First-principles data

trigonal Pd3Zn2Al in P-3m1, trigonal
functional: r²SCAN
D(EF): 0.36 per eV per atom

SrMg7Zn5 in Imm2
functional: r²SCAN
D(EF): 0.30 per eV per atom

orthorhombic YRhAl2 in Cmcm, orthorhombic
functional: r²SCAN
D(EF): 0.61 per eV per atom

monoclinic FePd6Pt3 in P21/m, monoclinic
functional: r²SCAN
D(EF): 1.01 per eV per atom

monoclinic Ti4Cu2In5 in P2/m, monoclinic
functional: r²SCAN
D(EF): 0.41 per eV per atom

tetragonal CaNi4Ga2 in P42/mnm, tetragonal
functional: r²SCAN
D(EF): 0.58 per eV per atom

monoclinic SrCe5P6 in C2/m, monoclinic
functional: r2SCAN+rVV10
D(EF): 1.49 per eV per atom

hexagonal Hf4CuSnC2 in P-6m2, hexagonal
functional: r²SCAN
D(EF): 0.69 per eV per atom

Zr4AuInC2 in P-6m2
functional: r²SCAN
D(EF): 0.50 per eV per atom

cubic Fr3MnH6 in Fm-3m, cubic
functional: r²SCAN
D(EF): 0.21 per eV per atom

HfZrPt in P4/mmm
functional: r²SCAN
D(EF): 0.46 per eV per atom

tetragonal LaRu2GeAs in I4mm, tetragonal
functional: r²SCAN
D(EF): 0.46 per eV per atom